DFT results

With r2SCAN ΔSCF on r2SCAN+rVV10 geometries, we obtain for a surface F atom (bonded to 2 Hf, and to Hf of the adsorbate; level with the adsorbate-free surface's top heavy atom) beside intact adsorbed HfCp(NMe2)3 on fluorinated (001) surface of monoclinic HfO₂ with a bridging F coverage of 7.6 nm⁻² (coverage 0.95 per nm²) (remark: its lab check passed, but had no case like this; one of several forms of this termination; the surface is metastable, as it has a lower form) a core-level F 1s binding energy (from the vacuum level of the adsorbate-free surface, calibrated to one measured line) of 691.40 eV.